Simulation summary

## low-density amorphous structure of InGaZnO4 at 4.75 grams per cubic centimetre, O atom (bonded to 1 In and 2 Zn; 3.63 Å from the defect) at an O vacancy holding two H (charge +2; as one H on metal and a hydroxyl; the missing O was bonded to 1 In, 1 Ga and 1 Zn; nearest metals Ga at 1.8 Å, In at 2.1 Å, Zn at 2.6 Å, Ga at 3.1 Å and Zn at 3.8 Å)
DFT (r2SCAN) results
remark: not checked against measurements; a learned potential made the glass; without the cell's charged background, about 0.2 eV higher per unit of positive charge; with the core hole its sign may differ
O 1s binding energy shift in the initial-state approximation, relative to the O mean in the pristine film: -0.29 eV
initial-state O 1s core-level shift (CLS) from the same atom's binding energy in the pristine structure: 0.34 eV